Simulation summary

## In$_{2}$BP$_{3}$O$_{12}$ (P6$_{3}$/m, No. 176), P-site S (SP)
the study of a defect in HSE06 (with r2SCAN's lattice and size correction) results
impurity donor depth below the bottom of the conduction band with the HSE06 hybrid functional: 2.71 eV
HSE06 defect acceptor level above the VBM: 3.44 eV
distance of the deepest charge transition level from the closer band edge, calculated with HSE06: 2.71 eV

## CsNa2BO3 (Pmmn), F on O's site
the study of a defect in HSE06 (on r2SCAN's structures) results
impurity donor depth below the bottom of the conduction band with the HSE06 hybrid functional: 0.87 eV
HSE06 defect acceptor level above the VBM: 4.57 eV
distance of the deepest charge transition level from the closer band edge, calculated with HSE06: 0.87 eV

## Rb2W2O7 (P-1), F on O's site
the study of a defect in HSE06 (with r2SCAN's lattice and size correction) results
impurity donor depth below the bottom of the conduction band with the HSE06 hybrid functional: 2.03 eV
HSE06 defect acceptor level above the VBM: 4.70 eV
distance of the deepest charge transition level from the closer band edge, calculated with HSE06: 2.03 eV

## Y7Bi3O10Cl10 (Pm), F on O's site
the study of a defect in HSE06 (on r2SCAN's structures) results
impurity donor depth below the bottom of the conduction band with the HSE06 hybrid functional: 0.39 eV
distance of the deepest charge transition level from the closer band edge, calculated with HSE06: 0.39 eV

## TlAlW$_{2}$O$_{8}$ (P-3m1, No. 164), O-site F (FO)
the study of a defect in HSE06 (with r2SCAN+rVV10's lattice and size correction) results
impurity donor depth below the bottom of the conduction band with the HSE06 hybrid functional: 2.28 eV
HSE06 defect acceptor level above the VBM: 4.49 eV
distance of the deepest charge transition level from the closer band edge, calculated with HSE06: 2.28 eV

## Y$_{2}$(AsO$_{4}$)(PO$_{4}$) (I-4m2, No. 119), Y-site Zr (ZrY)
the study of a defect in HSE06 (on r2SCAN's structures) results
impurity donor depth below the bottom of the conduction band with the HSE06 hybrid functional: 2.10 eV
HSE06 defect acceptor level above the VBM: 4.43 eV
distance of the deepest charge transition level from the closer band edge, calculated with HSE06: 2.10 eV

## DyYGaAlO$_{6}$ (P-1, No. 2), O-site F (FO)
the study of a defect in HSE06 (on r2SCAN's structures) results
remark: 4f levels left out
impurity donor depth below the bottom of the conduction band with the HSE06 hybrid functional: 1.19 eV
HSE06 defect acceptor level above the VBM: 5.68 eV
distance of the deepest charge transition level from the closer band edge, calculated with HSE06: 1.19 eV

## DyHoErYO6 (Ibca), F on O's site
the study of a defect in HSE06 (on r2SCAN's structures) results
remark: 4f levels left out
impurity donor depth below the bottom of the conduction band with the HSE06 hybrid functional: 0.43 eV
distance of the deepest charge transition level from the closer band edge, calculated with HSE06: 0.43 eV